AgAlTe2 (space group P-4m2)
functional: r2SCAN+rVV10
shear modulus G: 16 GPa
Young's modulus: 43 GPa

tetragonal Cu3Ge (space group I4/mmm), (112)-oriented surface
functional: r²SCAN
surface energy γ: 0.97 J/m2